DFT results

1. RhSb2 (rhodium antimonide) (P21/c, monoclinic): DFT (PBEsol) calculated electronic band gap 0.00 eV
2. Ti2AlC (titanium aluminum carbide) (R3m, rhombohedral), neutral aluminum-on-titanium antisite (site 1 of 2), 64-atom host supercell, chemical potentials taken from the elemental phases: hybrid DFT (HSE06) (remark: doubtful: it includes the strain energy of another functional's geometry) formation energy 2.05 eV
3. Ni6SbTe2(100) slab (I4mm, tetragonal), 7.5 Å thick film: DFT (r2SCAN) γ_surf 1.05 J/m2
4. Ni6BSi2 (P31m, trigonal), neutral missing nickel atom (13-fold site), supercell size: 27 atoms: DFT (r2SCAN) mean outward NN displacement Δr around the defect -0.021 angstrom, maximum atomic displacement in the host lattice 0.156 angstrom
5. BaCuSb (barium copper antimonide) (P63/mmc, hexagonal), silicon dopant on an antimony site, 1 of 8 replaced: r2SCAN+rVV10 calculated ε(lowest unoccupied) − ε(highest occupied) 0.000 eV
6. SrInGaS4 (strontium indium gallium sulfide) (I222, orthorhombic): DFT (r2SCAN) E_onset (α = 10 μm⁻¹) 3.657 eV, reflectance R at λ = 589 nm 17.67 %, n at 589 nm 2.450, 589 nm extinction coefficient 0.000, n at 193 nm 2.564, 193 nm extinction coefficient 1.897
7. NaMgSb (P4/nmm), (001) surface, 7.6 Å film: DFT (r2SCAN) VBM depth below vacuum 3.27 eV
8. NbMoS2Se2 (Imm2): SG4 electronic density of states near the Fermi level (within about 0.4 eV) 0.379 states/eV per atom